Simulation summary

With PBE, we obtain for cubic SiP2 a density of states within about 0.4 eV of the Fermi level of 0.132 states/eV per atom.
Calculations on Ga replacing In (GaIn) in a sheet of Bi1 In1 Se3 (biaxial ε_∥ = -0.8%, doping level 1 in 7) with WC (remark: doubtful) yield an ionization energy of 6.0 eV.
With LDA, we obtain for a 2D sheet of ordered Sb2Se1.5Te1.5 (space group Pm) (2 monolayers) a calculated band gap of 0.4 eV. As measured, bulk Sb2Se1.5Te1.5 (alloy) has an optical gap of 0.09 eV (optical properties).
Calculations on Bi4 Br3 Cl1 S4 (space group Pm) with PBE+D3 (remark: doubtful: it includes the strain energy of another functional's geometry) yield an energy of mixing from BiSBr and BiSCl in the Pnma structure of 1.500 meV/atom.